The neutral v_Ta defect in FeTa2S6 (#12) (27-atom simulation cell) was studied in PBEsol+DMFT, where its maximum long-time d-shell magnetic moment in the paramagnetic phase equals 2.121 μB and its largest instantaneous d-shell magnetic moment equals 2.439 μB.
The Sb_Ge defect in TaGe2 (tantalum digermanide) (#153) (1 in every 18 substituted) was studied in r2SCAN, where its energy of substitution equals 0.99 eV.
Within r2SCAN, the (100) surface of Ta2Pd4Au3 (C2/m) (8.4 Å film) is found to have an E_vac − EF of 4.07 eV.
The P_O defect (next to 4 La) in pyrochlore La2Ir2O7 (1 in every 28 substituted) was studied in r2SCAN, where its density of states within about 0.4 eV of the Fermi energy equals 0.365 states/eV per atom.
Within HISS, SnGe2N4 (#122) is found to have a calculated largest energy gap near the Fermi level of 3.657 eV and a calculated electronic gap between occupied and empty levels of 3.657 eV.
Within HSE06, Sn2BO3Br (#150) is found to have a calculated band-gap energy of 3.35 eV.
The (10-10) surface of SrSn2Se3 (#164) (thickness t = 3.7 Å) was studied in HSEsol, where its calculated band-gap energy equals 1.03 eV.
Within PBEsol, Ga2AlB5N8 (R3m) is found to have an E_form of -0.79 eV/atom.